We ran r²SCAN on Li2 O4 Rb2 Th1 (C2/m, No. 12) (+2.25% biaxial strain in the (010) plane) and found that its strain energy is 6.197 meV atom⁻¹ and its average in-plane stress (tensile positive) is 2.596 GPa.
When HfTiSe4 (P2/m) (+2% biaxial strain in the (100) plane) is calculated with r²SCAN+D3(BJ), the strain energy is 8.145 meV atom⁻¹ and the average in-plane stress (tensile positive) is 2.717 GPa.